DFT results

## aqueous [CrF2(H2O)4]⁺, octahedral, quartet
B3LYP-D4/C-PCM with no outer waters results
bond length from Cr to F: 1.858 Å
bond length from Cr to water: 2.033 Å